Calculated properties

A V_Sn⁰ center (site 6 of 7) in Sn₇Si (P3m1, #156) (32-atom supercell, Si-rich conditions) was studied in r2SCAN meta-GGA (remark: doubtful), where its E_form equals 1.92 eV. Within SevenNet-0 (machine-learned potential), a V_Ir⁰ center in TiIrO₄ (Cmmm, #65) (24 atoms per supercell, pure elements as reference) is found to have an E_form of 3.02 eV. Within DFT (PBE), a neutral As interstitial in zinc-blende AlAs (F-43m) (54-atom cell, As-rich) (remark: doubtful) is found to have an E_form of 3.30 eV. A V_Si⁰ center (next to 2 Hf, 4 Si and 2 Ti) in HfTi₃Si₈ (Amm2, #38) (36 atoms per supercell, pure elements as reference) was studied in r2SCAN meta-GGA, where its E_form equals 1.27 eV. Within DFT (PBE), a V_Si⁰ center (site 4 of 5) in Ge₃Si₅ (Pm, #6) (32-atom supercell, Ge-rich conditions) (remark: doubtful) is found to have an E_form of 3.17 eV. Within PBE+D3(BJ), a Zrᵢ⁰ center in ZrTiSe₄ (P2/m, #10) (24-atom supercell at +2.4% equibiaxial strain parallel to (100), pure elements as reservoirs) is found to have an E_form of -2.07 eV. Within DFT (PBEsol), a Fᵢ⁰ center in GeSiO₄ (Cmmm, #65) (24 atoms per supercell, pure elements as reference) is found to have an E_form of 3.67 eV. Within DFT (PBEsol), a V_Ge⁰ center (site 2 of 2) in alpha-germanium nitride (28-atom supercell, N-rich conditions) is found to have an E_form of 9.01 eV. Within MACE-MPA-0 (machine-learned potential), a V_P⁰ center in Mg₂PCl (P3m1, #156) (36 atoms per supercell, pure elements as reference) is found to have an E_form of 3.32 eV. Within PET-OMat-S (machine-learned potential), a V_Se⁰ center in Zn₄S₃Se (Amm2, #38) (48 atoms per supercell, pure elements as reference) is found to have an E_form of 3.17 eV. A V_In⁰ center in CuPt-ordered InGaAs₂ (28 atoms per supercell, pure elements as reference) was studied in PBE+D3 (remark: doubtful: it includes the strain energy of another functional's geometry), where its E_form equals 2.61 eV. Within DFT (PBE), a Zrᵢ⁰ center in Hf₃ZrO₈ (I4̄2m, #121) (24 atoms per supercell, pure elements as reference) (remark: doubtful: it includes the strain energy of another functional's geometry) is found to have an E_form of 4.23 eV. Within MACE-MPA-0 (machine-learned potential), a neutral In vacancy (site 2 of 2) in ScIn2GaO6 (R3) (40-atom cell, from the pure elements) is found to have an E_form of 6.60 eV. A neutral S-on-W antisite (site 1 of 2) in SnW2MoS8 (P3m1) (36-atom cell, from the pure elements) was studied in r2SCAN meta-GGA (remark: doubtful: it includes the strain energy of another functional's geometry), where its E_form equals 5.59 eV. Within SCAN, a Liᵢ⁰ center in SnSiO₄ (Cmmm, #65) (24 atoms per supercell, pure elements as reference) (remark: doubtful: it includes the strain energy of another functional's geometry) is found to have an E_form of 1.25 eV. Within DFT-LDA, a V_Sc⁰ center (site 1 of 3) in Sc₆InN₇ (C2/m, #12) (28 atoms per supercell, pure elements as reference) (remark: doubtful: it includes the strain energy of another functional's geometry) is found to have an E_form of 10.15 eV.